Calculated properties

| Crystal | System | Functional | Remark | Result |
|---|---|---|---|---|
| α-cristobalite SiO2(101) slab bearing 4.9 single silanols (≡Si-OH) per square nanometer of surface | band of the umbrella of CH3 bonded to Si (3 modes per cell) at the reacting site before the step O-SiMe3* + [AlMe2(OiPr)]2 → O-Al2Me3(OiPr)2* + SiMe4 (earlier: SiMe3(NMe2) binds at O-H and loses NMe2 as HNMe2), 1.6 nm² supercell | GGA-PBEsol | not checked against measurements; rough, from few k-points | IR intensity per cell summed over both in-plane directions 100 km/mol |
| NH2/NH-terminated β-Si3N4(0001) (6.0 NH2 nm⁻², 6.0 NH nm⁻²) | band of the Hf-N stretch of NH2 bonded to Hf (the lower in wavenumber of 2 such; one mode per cell) at the reacting site after the step N-HfCl2(NH2)* + NH3 → N-HfCl(NH2)2* + HCl (earlier: HfCl4 binds at N-H and loses Cl as HCl, then NH3 replaces the grafted group's Cl with NH2, releasing HCl), 1.5 nm² supercell | rev-vdW-DF2 | not checked against measurements; the product may have lower forms; less sure, as it couples to atoms that were held | surface-normal component of the infrared intensity per cell 7.5 km/mol |
| Si(100)-(2×1), with one H on each dimer atom | band of the scissor of CH2 bonded to two C (mixed with the antisymmetric deformation of CH3 bonded to C; one mode per cell) at the reacting site after the step Si-H* + Si(nPr)Cl3 → Si-Si(nPr)Cl2* + HCl, 1.2 nm² cell | GGA-PBEsol | not checked against measurements; the product may have lower forms | surface-normal component of the infrared intensity per cell 0.1 km/mol |
| clean Si0.75Ge0.25(001)-2×1 | band of the bend of SiH bonded to Ge and two Si (2 modes per cell) at the reacting site after the step SiH2Cl2(g) → SiHCl2* + H* (at the two atoms of one dimer (bare Si and bare Si)), 2.4 nm² cell | r2SCAN+rVV10 | not checked against measurements; the product may have lower forms | surface-normal component of the infrared intensity per cell 0.6 km/mol |